Simulation summary

HSE06 hybrid DFT run on As2SeS2, 2D form, +1% biaxial strain in its plane finished: computed band gap = 2.96 eV
DFT (PBEsol) run on RuAsP (Pmn21) finished: computed band gap = 0.47 eV; vs experiment: RuAsP (phase not stated): band gap 0.8 eV